Calculated properties

compound & symmetry & system & functional & result \\
\hline
SrLaNiO₄ & I4mm, no. 107 & double counting: following, bands: r2scan, kelvin: 600 & r2SCAN+DMFT at 600 K & relative change in resistivity for a tenfold reduction in the assumed scattering rate 32 %; κ_el (DMFT, PM phase, T = 600 K) 5.3 W/mK \\
Ta₅Fe₆GeSb₄ & I4̄, no. 82 & double counting: fixed, bands: r2scan, kelvin: 600 & r2SCAN+DMFT at 600 K with a fixed double counting & relative change in resistivity for a tenfold reduction in the assumed scattering rate 21 %; paramagnetic PF (DMFT, 600 K) 0.1 μW/(cm K²); κ_el (DMFT, PM phase, T = 600 K) 0.1 W/mK \\
Ca122 & I4/mmm, no. 139 & double counting: fixed, bands: r2scan, kelvin: 600 & r2SCAN+DMFT at 600 K with a fixed double counting & relative change in resistivity for a tenfold reduction in the assumed scattering rate 19 %; κ_el (DMFT, PM phase, T = 600 K) 7.2 W/mK \\
ScMnCo₂Si₂ & P2₁/m, no. 11 & double counting: fixed, bands: r2scan, kelvin: 600 & r2SCAN+DMFT at 600 K with a fixed double counting & relative change in resistivity for a tenfold reduction in the assumed scattering rate 1 %; paramagnetic PF (DMFT, 600 K) 1.5 μW/(cm K²); κ_el (DMFT, PM phase, T = 600 K) 6.0 W/mK \\